| formula | symmetry | case | method | remark | result |
|---|---|---|---|---|---|
| gas-phase dissociative ionization e⁻ + AlMe2F → AlMe2 + F⁺ + 2 e⁻ | - | - | B2GP-PLYP-D3(BJ)//ωB97X-D3(BJ) | not checked against measurements | thermochemical threshold energy at 0 K 24.26 eV |
| wurtzite ZnO with 66.7% Mg on the cation sublattice | - | single-domain (0001) epitaxial film, 0% biaxial strain, alloy modeled by one Mg₃₂Zn₁₆O₄₈ SQS | r²SCAN+rVV10 | this method missed its lab check | piezoelectric constant d33,f of a clamped film (along its normal) 10.09 pm/V |
| bare ruthenium (0001) substrate | - | band of the in-plane vibration of H bonded to three Ru (4 modes per cell) at the reacting site after the step H2 → H* + H* (H2 dissociates at a bond to H), 1.0 nm² surface cell | DFT (PBEsol) | such values missed their lab check in r2SCAN+rVV10; the product may have lower forms | harmonic wavenumber (intensity-weighted mean) 827 cm-1 |
| cubic Ti₄P₃ | I4̄3d, cubic | - | r²SCAN+rVV10//rev-vdW-DF2 | not checked against measurements | energy of formation (from solid Ti and black phosphorus) -1.28 eV/atom |
| amorphous indium-zinc oxide (1:3 In:Zn) | - | O atom (bonded to 2 In and 2 Zn; 3.19 Å from the defect) at an O vacancy holding one H (charge +1; as H on metal; the missing O was bonded to 2 In and 1 Zn; nearest metals Zn at 1.8 Å, In at 2.1 Å, Zn at 2.7 Å, In at 2.7 Å and Zn at 2.9 Å) | DFT (r2SCAN) | not checked against measurements; a learned potential made the glass; includes a lasting rearrangement of the glass; without the cell's charged background, about 0.2 eV higher per unit of positive charge; with the core hole its sign may differ | initial-state O 1s binding-energy shift (relative to its element's mean in the defect-free film) 0.38 eV; initial-state O 1s binding-energy shift (relative to the same atom without the defect) 0.26 eV |
| glassy Al₂SiO₅ | - | reaction Si-O + HF → Si-F + H-O of one molecule with one Si-O bond, at one 1.61 Å bond picked for a low product, with the attacked Si bonded to 4 O, and the leaving O to 1 Si and 1 Al at an angle of 155° to the bond, in the product | r²SCAN+rVV10 | a learned potential made the glass; other bonds change too; the molecule splits at another bond first | Bader charge of the attacked Si 3.25 e; Bader charge of the leaving O -1.47 e; Bader charge of the molecule's F -0.90 e; Bader charge of the transferred H 0.64 e |
| rhombohedral Be₁₇Hf₂ | R3̄m, rhombohedral | structure optimized with r2SCAN | HSE06 + Boltzmann transport with a constant mean free path | not checked against measurements | transverse orbital magnetoresistance Δρ/ρ (averaged over three axes, with field times mean free path at 100 T nm) 3.1 %; transverse orbital magnetoresistance Δρ/ρ (averaged over three axes, with field times mean free path at 1000 T nm) 63 %; longitudinal orbital magnetoresistance Δρ/ρ (averaged over three axes, with field times mean free path at 100 T nm) 1.7 %; longitudinal orbital magnetoresistance Δρ/ρ (averaged over three axes, with field times mean free path at 1000 T nm) 29 % |
| Hg segregated at the Σ5 (210)[001] symmetric tilt grain boundary in fcc Al | - | optimal segregation site, A = 0.89 nm² per solute atom | DFT (r2SCAN) | - | shortest Hg-Al distance from the solute 2.92 Å; Voronoi volume of the Hg solute 20.3 Å³ |
| S–Ag pair (neutral atoms, isolated) | - | lowest electronic state found, relative to the separated-atom limit | scalar-relativistic r²SCAN | not checked against measurements | interaction energy (0.25 Å apart) 8055.1 eV; interaction energy (0.3 Å apart) 5354.6 eV; interaction energy (0.35 Å apart) 3714.7 eV; interaction energy (0.4 Å apart) 2597.1 eV; interaction energy (0.45 Å apart) 1862.1 eV; interaction energy (0.5 Å apart) 1371.8 eV |
| Rh(111) with adsorbed SO₂ and no other surface species or termination layer | - | coverage 1.01 × 10¹⁴ cm⁻², molecular state | r²SCAN+rVV10 | - | deformation energy of the surface 0.15 eV; deformation energy of the adsorbate 0.27 eV; interaction energy of the deformed adsorbate and surface -2.73 eV; nonlocal dispersion term of the adsorption energy -0.31 eV; zero-point energy change on adsorption 0.05 eV; highest harmonic wavenumber of the adsorbate 1231 cm-1 |
| cubic Cu | Fm3̄m, cubic | pure shear stress on the (001) plane in the [110] direction | RPBE | not checked against measurements; in r2SCAN an instability sets in before the peak | engineering shear strain at the peak stress 22.8 % |
| a-In–Ga–Zn–O with cation ratio In:Ga:Zn = 1:2:1 | - | Zn atom (bonded to 5 O; 3.71 Å from the defect) at interstitial H (charge -1; as a hydroxyl; nearest metals In at 2.5 Å, In at 2.6 Å, In at 2.6 Å, Ga at 2.9 Å and In at 3.0 Å) | LAK on r²SCAN geometries | such values missed their lab check; a learned potential made the glass; it may ionize in a larger cell; metals trap two of the electrons, and in HSE06 such forms are almost never as stable as charge +1; includes a lasting rearrangement of the glass | quadrupole coupling C_Q of ⁶⁷Zn -12.9 MHz |